orthorhombic HoPS (Pnma, orthorhombic) was studied in r2SCAN shifted to the HSE06 gap, where its refractive index at long wavelengths equals 3.27, its electronic permittivity equals 10.7, its refractive index at 589 nm equals 3.68, its birefringence at long wavelengths equals 0.423, its birefringence at 589 nm equals 0.783 and its onset of direct absorption at 1 per μm equals 0.81 eV. Within r2SCAN meta-GGA, tetragonal NiIrGaAl (P4mm, tetragonal) is found to have a permittivity at 633 nm (ε1) of -3.4 and a permittivity at 633 nm (ε2) of 10. Within r2SCAN meta-GGA, monoclinic Ca4IrPt (C2/c, monoclinic) is found to have a volume of 26.7 Å³ per atom. Within r2SCAN meta-GGA, Ce2SnH2 (I4/mmm) is found to have a sunlight absorbed by an opaque piece of 50 %, a daylight through a 10 nm film of 26 %, a width of hyperbolic range of 0.00 eV and a mean interband ε2 from 800 to 2500 nm of 24. Within r2SCAN+rVV10 shifted to the HSE06 gap, rhombohedral Sc2GeI2 (R-3m, rhombohedral) is found to have a theoretical onset above band gap of 0.77 eV, an onset of direct absorption at 10 per μm of 1.21 eV and an efficiency of an ideal solar cell 0.5 μm thick by direct absorption of 5.7 %. Within r2SCAN meta-GGA, Zr2S3 (P21/m) is found to have a states at the Fermi level per eV per atom of its element (Zr 4d) of 0.39 and a states at the Fermi level per eV per atom of its element (S 3p) of 0.040. cubic TiFeRuRh (F-43m, cubic) was studied in r2SCAN meta-GGA, where its colour CIELAB (L*) equals 81, its colour CIELAB (a*) equals 3, its colour CIELAB (b*) equals -3 and its colour CIELAB (C*) equals 4. Within r2SCAN shifted to the HSE06 gap, triclinic Rb2Cr2O7 (rubidium dichromate) (P-1, triclinic) is found to have an onset of direct absorption at 1 per μm of 4.23 eV, a theoretical onset above band gap of 0.03 eV, an onset of direct absorption at 10 per μm of 4.38 eV, a direct absorption at 589 nm of 0.00 per μm and an efficiency of an ideal solar cell 0.5 μm thick by direct absorption of 0.0 %. The 193Ir Mössbauer spectrum of Sr2Ir2AlSi (P4mm) was studied in r2SCAN meta-GGA, where its isomer shift against Ir metal (Ir) equals 0.10 mm/s. Within r2SCAN meta-GGA, orthorhombic Zr3Fe4Ge4 (Immm, orthorhombic) is found to have a volume of 15.7 Å³ per atom. Within r2SCAN meta-GGA, orthorhombic YRhSn (Pnma, orthorhombic) is found to have a plasma frequency of 3.78 eV, a rms Fermi velocity of 4.74 ×10⁵ m/s, a resistivity times mean free path of 17.5 ×10⁻¹⁶ Ω m², a lowest plasma frequency of 2.73 eV, a highest plasma frequency of 4.30 eV and a resistivity times mean free path along best axis of 13.6 ×10⁻¹⁶ Ω m². Within r2SCAN meta-GGA, orthorhombic Ce3PuO8 (Cmmm, orthorhombic) is found to have an electron density of states mass of 6.1 m_e, an effective density of conduction states at 300 K of 3.8e+20 per cm³, a distance to the next conduction band of its spin of 0.01 eV, a distance to the conduction bottom of the other spin of 0.13 eV, a hole mass of 8.1 m_e and a hole density of states mass of 6.8 m_e. hexagonal GaZr4N2S (P-6m2, hexagonal) was studied in r2SCAN meta-GGA, where its shear modulus equals 91.7 GPa, its Young's modulus equals 232 GPa, its Poisson ratio equals 0.27, its density equals 6.61 g/cm³, its hydrostatic bulk modulus equals 165 GPa and its universal anisotropy index equals 0.26. orthorhombic UPd2Sn (Pnma, orthorhombic) was studied in r2SCAN meta-GGA, where its mean Bader charge (U) equals 1.48 e, its mean Bader charge (Pd) equals -0.69 e and its mean Bader charge (Sn) equals -0.11 e. Within r2SCAN+U, triclinic NbVF6 (P-1, triclinic) is found to have a shear modulus of 17.3 GPa, a Young's modulus of 37.7 GPa, a Poisson ratio of 0.09, a density of 3.70 g/cm³, a hydrostatic bulk modulus of 10.1 GPa and a universal anisotropy index of 11. EuSnP (P4/nmm) was studied in r2SCAN+rVV10, where its states at the Fermi level equals 0.58 per eV per atom. hexagonal Sc4GaSiN2 (P-6m2, hexagonal) was studied in r2SCAN meta-GGA, where its states at the Fermi level per eV per atom of its element (Sc 3d) equals 0.63, its states at the Fermi level per eV per atom of its element (Ga 4s) equals 0.033, its states at the Fermi level per eV per atom of its element (Ga 4p) equals 0.33, its states at the Fermi level per eV per atom of its element (Si 3p) equals 0.18 and its states at the Fermi level per eV per atom of its element (N 2p) equals 0.021. Within r2SCAN meta-GGA, trigonal LaY(PO4)2 (P-3m1, trigonal) is found to have a mean Bader charge (La) of 2.31 e, a mean Bader charge (Y) of 2.37 e, a mean Bader charge (P) of 3.89 e and a mean Bader charge (O) of -1.56 e. Within r2SCAN+rVV10, monoclinic La6As5F (C2/m, monoclinic) (remark: metallic, and in good metals electrons carry most of the heat) is found to have a bulk over shear modulus of 1.72, a longitudinal sound speed of 4.39 km/s, a transverse sound speed of 2.51 km/s, a mean sound speed of 2.79 km/s, a Debye temperature of 274 K and a minimum lattice thermal conductivity of 0.57 W/(m K). Within r2SCAN meta-GGA, orthorhombic Sc4CS (Imma, orthorhombic) is found to have a plasma frequency of 2.44 eV, a rms Fermi velocity of 2.67 ×10⁵ m/s, a resistivity times mean free path of 23.3 ×10⁻¹⁶ Ω m², a lowest plasma frequency of 2.11 eV, a highest plasma frequency of 2.75 eV and a resistivity times mean free path along best axis of 18.5 ×10⁻¹⁶ Ω m². Within r2SCAN meta-GGA, tetragonal Ca2Au3ZnSn4 (P-4m2, tetragonal) is found to have a colour CIELAB (L*) of 78, a colour CIELAB (a*) of -1, a colour CIELAB (b*) of -1 and a colour CIELAB (C*) of 2. Within r2SCAN meta-GGA, Hf4Co3Al16 (P4/mmm) is found to have a unscreened plasma energy of free electrons of 3.25 eV, a least unscreened plasma energy over polarisations of 2.21 eV, a lowest plasmon of 16.73 eV, a sunlight absorbed by an opaque piece of 43 %, a daylight through a 10 nm film of 22 % and a width of hyperbolic range of 0.00 eV. rhombohedral Ni3TiSb2(PO4)6 (R3, rhombohedral) was studied in r2SCAN+U, where its formation energy equals -2.12 eV per atom. orthorhombic YSc2Au (Immm, orthorhombic) was studied in r2SCAN meta-GGA, where its shear modulus equals 40.0 GPa, its Young's modulus equals 100 GPa, its Poisson ratio equals 0.25, its density equals 6.47 g/cm³, its hydrostatic bulk modulus equals 66.1 GPa and its universal anisotropy index equals 0.21. triclinic ReTe2 (rhenium ditelluride) (P-1, triclinic) was studied in r2SCAN+rVV10, where its elastic constant (C24) equals -0.7 GPa, its elastic constant (C25) equals -0.6 GPa, its elastic constant (C26) equals 3.4 GPa, its elastic constant (C34) equals 1.3 GPa, its elastic constant (C35) equals 0.5 GPa and its elastic constant (C36) equals -0.2 GPa. Within HSE06 hybrid DFT, monoclinic Cs3Tl3CrBr8 (C2/m, monoclinic) is found to have a theoretical band gap of 2.93 eV. tetragonal Ba2Cu2TeSeF2 (P4mm, tetragonal) was studied in r2SCAN shifted to the HSE06 gap, where its theoretical onset above band gap equals 0.49 eV, its onset of direct absorption at 10 per μm equals 3.31 eV, its direct absorption at 589 nm equals 0.00 per μm and its efficiency of an ideal solar cell 0.5 μm thick by direct absorption equals 9.1 %. Within r2SCAN meta-GGA, Pd5Pt6Bi (Immm) is found to have an absorption of a small sphere in water (400 to 700 nm) of 14 μm²/μm³ and an absorption of a small sphere in water (700 to 1350 nm) of 3.0 μm²/μm³. Within r2SCAN meta-GGA, orthorhombic Sr2Pd2Sn (Fdd2, orthorhombic) is found to have a states at the Fermi level per eV per atom of its element (Sr 4d) of 0.096, a states at the Fermi level per eV per atom of its element (Pd 4d) of 0.030, a states at the Fermi level per eV per atom of its element (Sn 5s) of 0.007 and a states at the Fermi level per eV per atom of its element (Sn 5p) of 0.090. Within r2SCAN meta-GGA, rhombohedral La2Ir3Al (R-3m, rhombohedral) is found to have an elastic constant (C11) of 246 GPa, an elastic constant (C12) of 77.1 GPa, an elastic constant (C13) of 108 GPa, an elastic constant (C33) of 263 GPa, an elastic constant (C44) of 26.7 GPa and an elastic constant (C14) of 2.8 GPa. Within r2SCAN meta-GGA, tetragonal Sr2RhAu3Ga4 (P-4m2, tetragonal) is found to have an interband ε2 (3 eV) of 7.2 and an interband ε2 (5 eV) of 5.9. Within r2SCAN+rVV10, orthorhombic BaTe2 (barium ditelluride) (Pnma, orthorhombic) is found to have a volume of 36.4 Å³ per atom.